CaMg2Cu4 (space group I4/mcm)
functional: HSE06 hybrid DFT
remark: doubtful: it includes the strain energy of another functional's geometry
formation energy per atom: -0.09 eV per atom

MnFe5Co6 (space group C2/m), Ni-on-Co substitution (Ni_Co) (next to 6 Fe and 2 Mn), 1 in 12
functional: DFT (PBEsol)
a-axis length: 6.873 angstrom
lattice constant b: 11.92 angstrom
lattice parameter c: 3.968 angstrom
mean dopant-site bond length (CN = 8): 2.445 angstrom
relative change in volume per atom: 0.043 %

NbNi8, thin film exposing the (100) face, about 11 Å thick ({110} on the underlying cubic axes), with Pd for the outermost Ni
functional: DFT (PBEsol)
E_vac − E_F: 4.91 eV

Nb3In (space group P4/mmm), (110)-oriented surface, 4.8 Å film
functional: MACE-MPA-0 (machine-learned potential)
surface formation energy: 1.55 J/m^2